DFT results

Ir₂InGa [P4/mmm, No. 123] / OFR2 (remark: doubtful: it includes the strain energy of another functional's geometry) / formation enthalpy -0.28 eV atom⁻¹
NiAlNO (100) [P4/nmm, No. 129], 5.3-Å-thick slab / HSE (remark: doubtful) / EA 3.23 eV
Ga₃As₂Sb (110) [Cmc2₁, No. 36], 12.1-Å-thick slab / HSE / ionization potential (IP) 5.21 eV
YPdNiIn [F-43m] / MACE-MPA-0 (machine-learned potential) / Voigt–Reuss–Hill shear modulus 19.78 GPa / VRH-averaged elastic modulus E 55.49 GPa / stiffness matrix element C11 120.3 GPa / stiffness matrix element C12 81.68 GPa / stiffness matrix element C44 20.10 GPa / Poisson's ratio (Voigt–Reuss–Hill average) 0.402
Ti2Ni [I4/mmm], (001) surface, 14.4 Å film / r²SCAN+rVV10 / surface energy γ 2.50 J m⁻²
ScIn₃Al₄N₈ [P3m1, No. 156], Cd_Al defect (site 2 of 4), 25% Cd substitution / GGA-PBEsol (remark: doubtful: the cell isn't fully relaxed) / net spin magnetization integrated over the cell 0.436 Bohr magnetons / highest spin magnetic moment among all atomic sites 0.238 Bohr magnetons
SiGe (001) [C2/m, No. 12], film thickness: 13.4 Å, termination: H / LDA (remark: doubtful: the cell's symmetry or starting geometry may have kept it from a lower structure) / EA 3.85 eV
Nb₂ZrVB₃ [Cm, No. 8] / GGA-PBEsol / B0 178 GPa
La₂Rh₃Zn [R3̄m, No. 166], neutral Zn_Rh defect, 24-site supercell / r²SCAN+SOC / N(E) within ~0.4 eV of EF 0.441 states/eV per atom
WMoSSe3 [P21/m], sheet, 2 layers / PET-MAD-S 1.6+D3(BJ) (machine-learned potential) / cleaving energy 0.45 J m⁻²
Rb₂ThPbS₄ [P2/m, No. 10] / GGA-PBEsol / formation enthalpy -1.43 eV atom⁻¹
CuAgAl2S3Te [P1] / r²SCAN / B0 68 GPa